Al2CaCu2 (I4/mmm, No. 139), Ga on the Al site, 1 in 10
functional: MVS
density of states within about 0.4 eV of the Fermi energy: 0.432 states/eV per atom

rocksalt InP (Fm-3m, No. 225)
functional: BLYP
density of states within about 0.4 eV of the Fermi energy: 0.536 states/eV per atom

Hf3S5Se5Zr2 (Cm, No. 8), 2D form, 2 layers
functional: rev-vdW-DF2
remark: doubtful
effective mass of electrons: 0.38 m_0

Ca4FH7 (P-43m, No. 215)
functional: PBEsol+D3
K_0: 50 GPa

NaAlH4 (I41/a), (101) surface, 13.5 Å film
functional: DFT-HSE06
calculated minimum direct energy gap: 5.595 eV

Cd2S2SeTe3Zn4 (C2, No. 5)
functional: DFT-PBEsol
formation energy from the elements: -0.38 eV/atom

(0001) Cu3In2 surface (P-3m1, No. 164), 10.8 Å film
functional: DFT-HSE06
calculated E_gap: 0.00 eV

(100) PtRh2 surface (I4/mmm, No. 139), 4.1 Å film
functional: DFT-PBEsol
specific surface energy: 2.69 J/m^2

(110) Sc3Zr surface (P4/mmm, No. 123), 9.0 Å film
functional: vdW-DF2
density of states within about 0.2 eV of the Fermi energy: 2.005 states/eV per atom

(100) Co3Ta surface (I4/mmm, No. 139), 7.2 Å film
functional: HISS
vacuum work function: 4.24 eV

Ag2CaSe4Te (Imma, No. 74), neutral Ag vacancy (site 2 of 2), 32-atom cell
functional: DFT-r2SCAN
mean outward relaxation of the nearest neighbours around the defect: 0.069 Å
maximum atomic displacement in the host lattice: 0.087 Å

tetragonal LaVO4 (I41/amd), Na substituting for V, 1 in 6
functional: r2SCAN+rVV10
calculated HOMO-LUMO energy gap ΔE_HL: 1.040 eV

GeNiO3 (R-3, No. 148)
functional: PET-OMat-S (machine-learned potential)
C44: 82.54 GPa
isotropic Poisson ratio (VRH): 0.280
speed of sound (longitudinal, polycrystalline): 7.181 km/s
transverse sound velocity v_t of the polycrystalline aggregate: 3.973 km/s
elastic Debye temperature θ_D: 612.3 K

(100) As2BaNiV surface (I-4m2, No. 119), 7.9 Å film
functional: DFT-r2SCAN
specific surface energy: 1.04 J/m^2

Li5Nb2O8Pb (P2, No. 3), far pair
functional: DFT-PBEsol
calculated largest gap near E_F: 1.579 eV
calculated HOMO-LUMO energy gap ΔE_HL: 0.037 eV

(001) Al2CoY surface (Cmcm, No. 63), 14.0 Å film
functional: r2SCAN+rVV10+SOC
remark: doubtful: it includes the strain energy of another functional's geometry
specific surface energy: 1.86 J/m^2

Co2Ni, (001) film, about 10 Å thick ({100} on the underlying cubic axes), with Ru for the outermost Co
functional: DFT-PBEsol
maximum local spin moment: 1.749 μB

(110) Cu2In4Sr3 surface (C2/m, No. 12), 8.6 Å film
functional: AM05
remark: doubtful: the cells may differ in a second way, such as a distortion that only some of them made, so their differences needn't come from the stated change
density of states within about 0.2 eV of the Fermi energy: 0.761 states/eV per atom

(010) AuNi3Sn3 surface (Cm, No. 8), 10.0 Å film
functional: DFT-r2SCAN
vacuum work function: 4.59 eV

(100) In2Ir2Sr surface (I4/mmm, No. 139), 9.0 Å film
functional: DFT-HSE06
remark: doubtful
density of states within about 0.2 eV of the Fermi energy: 0.335 states/eV per atom

CoF8Zn3 (C2/m, No. 12)
functional: DFT-PBEsol
net magnetization: 0.25 μB/atom

CGa3N3Si (Pm, No. 6), neutral C vacancy, 32-atom cell, from the pure elements
functional: DFT-PBEsol
E_form: 4.29 eV

(11-20) CoCsF3 surface (P6_3/mmc, No. 194), 12.5 Å film
functional: r2SCAN+rVV10
maximum local spin moment: 2.672 μB

Heusler NbCo2Al (Fm-3m)
functional: DFT-HSE06
remark: doubtful: the average over energy may be far from the value at the Fermi level itself, and can even change the other way
spin polarization around the Fermi energy: -1.89 %

N3NbTa2 (Amm2, No. 38), O on the N site (next to 6 Ta), 6.67% O
functional: DFT-r2SCAN
density of states within about 0.4 eV of the Fermi energy: 0.089 states/eV per atom

As2CuPd7 (I4/mmm, No. 139)
functional: DFT-HSE06
remark: doubtful: it includes the strain energy of another functional's geometry
formation energy from the elements: -0.42 eV/atom

Ge4Bi2TaNbO12 (P1)
functional: rev-vdW-DF2
remark: doubtful: the cells may differ in a second way, such as a distortion that only some of them made, so their differences needn't come from the stated change
ρ_calc: 5.882 g cm⁻³

B2C8N8Zn (P-3m1, No. 164), 2D form, 1 layer
functional: r2SCAN+D4
ionisation energy: 10.12 eV

(001) GeLa4Sb surface (P2_1/m, No. 11), 8.6 Å film
functional: DFT-PBEsol
vacuum work function: 3.55 eV

Li2ZnSi (P-3m1), Ga substituting for Zn, 1 in 18
functional: DFT-PBEsol
density of states within about 0.4 eV of the Fermi energy: 0.087 states/eV per atom

Au3Cu (Pm-3m), Pd substituting for Cu, 12.5% Pd
functional: DFT-r2SCAN
density of states within about 0.4 eV of the Fermi energy: 0.277 states/eV per atom

L12 Pd3Sn (Pm-3m, No. 221), Cr on the Sn site, 1 in 8
functional: optB88-vdW
remark: doubtful: it includes the strain energy of another functional's geometry
substitution energy E_sub: 1.93 eV